Calculations on Cd1 F3 H2 N1 Zn1 [Pmn2_1] with hybrid DFT (HSE06) yield a calculated direct gap Eg^dir of 4.63 eV and a ρ of 3.94 g/cm^3.
Calculations on B4 Ba2 In4 La1 N4 [Fmm2] with DFT (r2SCAN) yield a cell volume per atom of 20.9 Å^3/atom.
Calculations on Ir1 Mg1 Os1 V1 [Pmma] with DFT (r2SCAN) yield a bulk modulus B of 213 GPa.
Calculations on rubidium tetrathiomolybdate (Rb2MoS4) [Pnma] with hybrid DFT (HSE06) yield a calculated direct gap Eg^dir of 2.29 eV and a calculated fundamental gap including spin–orbit effects of 2.29 eV.
Calculations on Dy1 Ru1 Si2 [Cmcm] with DFT (PBEsol) yield a bulk modulus B of 138 GPa.
Calculations on C1 Si1 Ti3 [Cmcm] with DFT (r2SCAN) yield a formation energy per atom of -0.87 eV/atom.
Calculations on a (01-11)-oriented surface of Al2 Li1 Te4 [P-3m1] with r2SCAN+rVV10 (remark: perhaps lowered by a distortion) yield a specific surface energy of 0.16 J/m2.
With DFT (r2SCAN), we obtain for C1 N2 Ta1 Ti2 [I4/mmm] a shear modulus μ of 213 GPa and a Young's modulus of 519 GPa.